DFT results

formula  symmetry  method  density of states within about 0.4 eV of the Fermi energy [states/eV per atom]  spin polarization near the Fermi level [%]  maximum spin magnetic moment on a single atom [Bohr magnetons]
FeCoB2  Amm2  GGA-PBE  0.629  -20.73  0.910